According to PBEsol+D3, a MgZn2N2(10-11) slab (space group P-3m1) (film 7.7 angstroms in thickness) has a calculated minimum vertical band gap of 0.527 eV.
At the HSE12s level, CaBiS2Br (space group C2/m) shows a calculated minimum vertical band gap of 2.864 eV.
According to HSE06, a (100) film of ordered Cd0.6Zn0.4S (thickness ≈ 8 Å, indexed as {110} in the underlying cubic cell, Se substituted for the outermost S) has a calculated minimum vertical band gap of 2.660 eV.
At the HSE12s+SOC level, a sheet of HfPt3Se8 (space group C2/m) (thickness of 2 layers) shows a calculated minimum vertical band gap of 1.248 eV.
At the rVV10 level, a sheet of PbZnTe2 (space group R3m) (thickness of 2 layers) shows a calculated minimum vertical band gap of 1.030 eV.
At the HSE06 level, a PbBiO2F(010) slab (space group P21/m) (film 7.7 angstroms in thickness) shows a calculated minimum vertical band gap of 4.018 eV.
According to mBEEF, the (010) surface of KLiBr2 (space group Cmcm) (7.2 Å film) has a calculated minimum vertical band gap of 4.601 eV.
At the HSE06 level, a LaYSc2O6(110) slab (space group Pmn21) (film 9.3 angstroms in thickness) shows a calculated minimum vertical band gap of 4.494 eV.
According to HSE12s, CsTlF2 (space group C2/m) has a calculated minimum vertical band gap of 4.918 eV.
According to r2SCAN+D3(BJ), a sheet of antimony trisulfide (Sb2S3) (space group P21/m) (thickness of 2 layers) has a calculated minimum vertical band gap of 1.287 eV. In the lab, bulk Sb2S3 (Pnma) shows a smallest direct gap of 1.72 eV (single crystal, optical absorption).
According to r2SCAN, the (001) surface of KHSe3 (space group P-1) (12.6 Å film) has a calculated minimum vertical band gap of 1.362 eV.
According to HSE06@PBE, a CdHgZnTe3(11-20) slab (space group P3m1) (film 9.0 angstroms in thickness) has a calculated minimum vertical band gap of 1.853 eV.